Simulation summary

Q: What does HSE06 ΔSCF on r2SCAN+rVV10 geometries give for an N atom (in C12H29N3Ta; bonded to 2 C and Ta; one of 2 alike) of reacted Ta(NtBu)(NEt2)3 (split into C12H29N3Ta (on O and Zr) and C4H10N (on Zr)) on clean monoclinic ZrO₂(1̄11) slab (at a coverage of 0.56/nm²) (remark: not checked against measurements; other products may be lower)?
A: The N 1s binding energy shift with respect to N bonded to 2 C and Ta in gas-phase TBTDET is 0.69 eV.

Q: What does HSE06 ΔSCF on r2SCAN+rVV10 geometries give for an N atom (in C7H12HfN; bonded to 2 C and Hf; accepting an H bond from O) of the adsorbed product of the step O-Hf(C5H5)(NMe2)2* + H2 → O-HfH(C5H5)(NMe2)* + HNMe2 (earlier: HfCp(NMe2)3 binds at O-H and loses NMe2 as HNMe2) on OH-terminated α-cristobalite SiO₂(101) bearing 4.9 single Si–OH groups per square nanometer (at a coverage of 0.61/nm²) (remark: not checked against measurements; the product may have lower forms)?
A: The N 1s binding-energy shift relative to gas-phase HfCp(NMe2)3 (N bonded to 2 C and Hf), averaged over 3 atoms of this kind is 0.89 eV.

Q: What does r2SCAN ΔSCF on r2SCAN+rVV10 geometries give for an N atom (bonded to O and Co) of intact adsorbed Co(CO)3(NO) on hydroxylated monoclinic HfO2(-111), with 2.3 terminal OH and 2.3 bridging OH per nm² (coverage 0.76 per nm²) (remark: not checked against measurements; a bond of the surface opens)?
A: The change in nitrogen 1s binding energy from that of nitrogen bonded to oxygen and cobalt in Co(CO)₃(NO) vapor is -2.91 eV, the ΔBE_i(N 1s) vs. gas-phase Co(CO)₃(NO), N bonded to O and Co is -1.30 eV and the final-state contribution to the N 1s core-level shift vs. gas-phase Co(CO)₃(NO) N bonded to O and Co is -1.61 eV.